DFT results

Task: estimate the r²SCAN result for a Ga atom (bonded to 5 O; 3.78 Å from the defect) at an O vacancy holding two H (charge +2; as one H on metal and a hydroxyl; the missing O was bonded to 1 In, 1 Ga and 2 Zn; nearest metals Ga at 1.9 Å, Zn at 2.1 Å, Zn at 2.5 Å, In at 2.6 Å and Ga at 3.5 Å) in amorphous InGaZnO4 (cooled at 3 K/ps) (remark: not checked against measurements; a learned potential made the glass; includes a lasting rearrangement of the glass; without the cell's charged background, about 0.2 eV higher per unit of positive charge; with the core hole its sign may differ).
Answer: initial-state Ga 1s binding energy relative to the average for gallium in the defect-free film -0.46 eV and change in the atom's initial-state Ga 1s binding energy on introducing the defect -0.07 eV

Q: What does r²SCAN give for a Ga atom (neighbours O at 1.79, 1.81, 1.88 and 1.98 Å; nearest metal Ga at 2.90 Å; 2.81 Å from the defect) at interstitial H (charge +1; as a hydroxyl; nearest metals Zn at 2.4 Å, Zn at 2.5 Å, In at 2.6 Å, Ga at 2.6 Å and In at 2.7 Å) in In-Ga-Zn oxide (amorphous, 1:3:2 metal atomic ratio) (remark: not checked against measurements; a learned potential made the glass; without the cell's charged background, about 0.2 eV higher per unit of positive charge; with the core hole its sign may differ)?
A: The initial-state Ga 1s binding energy relative to the average for gallium in the defect-free film is 0.26 eV and the change in the atom's initial-state Ga 1s binding energy on introducing the defect is 0.51 eV.

Q: What does r²SCAN give for a Ga atom (with a share of the trapped electrons; neighbours O at 1.91, 1.94, 2.05 and 2.14 Å; nearest metal In at 2.64 Å; 1.76 Å from the defect) at an O vacancy (charge 0; the missing O was bonded to 1 In and 2 Ga; nearest metals In at 1.5 Å, Ga at 1.8 Å, Ga at 2.5 Å, Ga at 3.4 Å and Ga at 3.7 Å) in amorphous indium-gallium oxide (1:5 In:Ga) (remark: not checked against measurements; a learned potential made the glass; with the core hole its sign may differ)?
A: The initial-state Ga 1s binding energy relative to the average for gallium in the defect-free film is 0.28 eV and the change in the atom's initial-state Ga 1s binding energy on introducing the defect is 0.26 eV.

Q: What does r²SCAN give for a Ga atom (bonded to 4 O; 2.89 Å from the defect) at interstitial H (charge +1; as a hydroxyl; nearest metals Zn at 2.4 Å, In at 2.6 Å, In at 2.7 Å, Zn at 2.8 Å and Ga at 2.9 Å) in In-Ga-Zn oxide (amorphous, 2:2:1 metal atomic ratio) (remark: not checked against measurements; a learned potential made the glass; without the cell's charged background, about 0.2 eV higher per unit of positive charge; with the core hole its sign may differ)?
A: The initial-state Ga 1s binding energy relative to the average for gallium in the defect-free film is 0.24 eV and the change in the atom's initial-state Ga 1s binding energy on introducing the defect is -0.17 eV.

Task: estimate the r²SCAN result for a Ga atom (bonded to 4 O; 3.24 Å from the defect) at interstitial H (charge -1; as H on metal; nearest metals Ga at 1.6 Å, Ga at 2.1 Å, Zn at 2.9 Å, Ga at 3.2 Å and Ga at 3.2 Å) in In-Ga-Zn oxide (amorphous, 2:1:2 metal atomic ratio) (remark: not checked against measurements; a learned potential made the glass; usually not the lowest form at this charge; without the cell's charged background, about 0.2 eV higher per unit of positive charge; with the core hole its sign may differ).
Answer: initial-state Ga 1s binding energy relative to the average for gallium in the defect-free film 0.05 eV and change in the atom's initial-state Ga 1s binding energy on introducing the defect 0.02 eV

Task: estimate the r²SCAN result for a Ga atom (neighbours O at 1.79, 1.82 and 1.83 Å; H at 1.84 Å; nearest metal In at 3.15 Å; 1.84 Å from the defect) at an O vacancy holding one H (charge +1; as H on metal; the missing O was bonded to 2 Ga and 1 Zn; nearest metals Zn at 1.9 Å, Ga at 1.9 Å, Ga at 1.9 Å, Ga at 3.2 Å and Ga at 3.4 Å) in In-Ga-Zn oxide (amorphous, 1:1:4 metal atomic ratio) (remark: not checked against measurements; a learned potential made the glass; without the cell's charged background, about 0.2 eV higher per unit of positive charge; with the core hole its sign may differ).
Answer: initial-state Ga 1s binding energy relative to the average for gallium in the defect-free film 0.53 eV and change in the atom's initial-state Ga 1s binding energy on introducing the defect 0.80 eV

Task: estimate the r²SCAN result for a Ga atom (bonded to 4 O; 2.65 Å from the defect) at interstitial H (charge +1; as a hydroxyl; nearest metals Ga at 2.4 Å, Ga at 2.5 Å, Ga at 2.6 Å, Ga at 2.6 Å and Ga at 2.7 Å) in Ga2O3 in the amorphous state (remark: not checked against measurements; a learned potential made the glass; without the cell's charged background, about 0.2 eV higher per unit of positive charge; with the core hole its sign may differ).
Answer: initial-state Ga 1s binding energy relative to the average for gallium in the defect-free film 0.68 eV and change in the atom's initial-state Ga 1s binding energy on introducing the defect 0.21 eV

Q: What does r²SCAN give for a Ga atom (neighbours O at 1.87, 1.89, 1.91, 1.93 and 2.00 Å; nearest metal Ga at 2.84 Å; 2.24 Å from the defect) at an O vacancy (charge +2; the missing O was bonded to 1 In and 2 Ga; nearest metals In at 2.2 Å, Ga at 2.2 Å, Ga at 2.3 Å, In at 3.4 Å and Zn at 3.4 Å) in In-Ga-Zn oxide (amorphous, 2:3:1 metal atomic ratio) (remark: not checked against measurements; a learned potential made the glass; without the cell's charged background, about 0.2 eV higher per unit of positive charge; with the core hole its sign may differ)?
A: The initial-state Ga 1s binding energy relative to the average for gallium in the defect-free film is 0.47 eV and the change in the atom's initial-state Ga 1s binding energy on introducing the defect is 0.71 eV.

Task: estimate the r²SCAN result for a Ga atom (neighbours O at 1.81, 1.84, 1.86 and 1.86 Å; nearest metal Zn at 2.89 Å) in In-Ga-Zn oxide (amorphous, 1:3:6 metal atomic ratio) (quenched structure 1, no defects) (remark: not checked against measurements; a learned potential made the glass).
Answer: initial-state Ga 1s binding energy relative to the average for gallium in the defect-free film -0.37 eV

Q: What does r²SCAN give for a Ga atom (bonded to 4 O; 3.51 Å from the defect) at an O vacancy holding one H (charge +1; as H on metal; the missing O was bonded to 2 Ga and 2 Zn; nearest metals Ga at 1.9 Å, Zn at 2.0 Å, Zn at 2.3 Å, Ga at 2.4 Å and Ga at 3.2 Å) in amorphous gallium-zinc oxide (5:1 Ga:Zn) (remark: not checked against measurements; a learned potential made the glass; without the cell's charged background, about 0.2 eV higher per unit of positive charge; with the core hole its sign may differ)?
A: The initial-state Ga 1s binding energy relative to the average for gallium in the defect-free film is -0.18 eV and the change in the atom's initial-state Ga 1s binding energy on introducing the defect is 0.20 eV.

Task: estimate the r²SCAN result for a Ga atom (bonded to 4 O; 3.90 Å from the defect) at an O vacancy holding one H (charge -1; as H on metal; the missing O was bonded to 1 In, 1 Ga and 1 Zn; nearest metals Zn at 1.9 Å, In at 2.2 Å, Ga at 2.4 Å, Ga at 3.0 Å and Ga at 3.4 Å) in In-Ga-Zn oxide (amorphous, 2:1:1 metal atomic ratio) (remark: not checked against measurements; a learned potential made the glass; metals trap two of the electrons, and in HSE06 such forms are almost never as stable as charge +1; includes a lasting rearrangement of the glass; without the cell's charged background, about 0.2 eV higher per unit of positive charge; with the core hole its sign may differ).
Answer: initial-state Ga 1s binding energy relative to the average for gallium in the defect-free film 0.05 eV and change in the atom's initial-state Ga 1s binding energy on introducing the defect -0.17 eV

Task: estimate the r²SCAN result for a Ga atom (bonded to 5 O; to 4 O without the defect; 2.21 Å from the defect) at an O vacancy holding one H (charge -1; as H on metal; the missing O was bonded to 2 Ga and 1 Zn; nearest metals Ga at 1.4 Å, Zn at 1.5 Å, Ga at 2.1 Å, Zn at 3.1 Å and Ga at 3.3 Å) in amorphous gallium-zinc oxide (2:1 Ga:Zn) (remark: not checked against measurements; a learned potential made the glass; metals trap two of the electrons, and in HSE06 such forms are almost never as stable as charge +1; without the cell's charged background, about 0.2 eV higher per unit of positive charge; with the core hole its sign may differ).
Answer: initial-state Ga 1s binding energy relative to the average for gallium in the defect-free film -0.28 eV and change in the atom's initial-state Ga 1s binding energy on introducing the defect -0.11 eV